DFT results

- hexagonal SiC (4H, P6₃mc) containing 3.8×10²⁰ Bi atoms/cm³ in place of 0.781% of the C atoms, charge-neutral periodic doping, hexagonal site bonded to 4 silicon atoms, cell fixed to the undoped r2SCAN lattice, dopant site symmetry 3m, no spin-orbit interaction: TASK on r2SCAN geometries (remark: not checked against measurements; another form is close in energy, and other methods may prefer it; its carriers are neither clearly free nor bound) calculated mean position of the second-lowest minority-spin-channel impurity band within the gap with respect to the valence-band top 0.54 eV, calculated bottom of the second-lowest minority-spin impurity band in the gap above the valence band edge 0.37 eV, calculated E<sub>top</sub> − E<sub>VBM</sub> of the second-lowest minority-spin impurity band in the gap 0.66 eV, occupation fraction of the 2nd-lowest minority-spin gap-state band 100 %, share of the second-lowest minority-spin impurity band in the gap residing on Bi 28 %, proportion of the second-lowest in-gap impurity band localised on the neighbours of Bi (minority spin) 12 %